First-principles data

Calculations on an In atom (bonded to 5 O; to 6 O without the defect; 2.58 Å from the defect) at an O vacancy (charge +2; the missing O was bonded to 3 In and 1 Zn; nearest metals In at 2.2 Å, Zn at 2.3 Å, In at 2.4 Å, In at 2.6 Å and Ga at 3.1 Å) in InGaZnO₄ (amorphous) with DFT-r2SCAN (remark: such values missed their lab check, which had only other elements; a learned potential made the glass) yield a ¹¹⁵In nuclear quadrupole coupling constant (C_Q) of 165 MHz and a η (EFG) of 0.31.